Computed values

| Formula | Symmetry | Case | Functional | Ground-state partial charge on aluminum from Bader analysis [e] | Shift in the QTAIM atomic charge of Al from its value in the defect-free crystal [e] |
|---|---|---|---|---|---|
| α-Al2O3 | R-3c | interstitial O, charge 0, atom: Al with 7 O at 1.85 to 2.26 Å, 2.3 Å from the defect | DFT (r2SCAN) | 2.52 | 0.01 |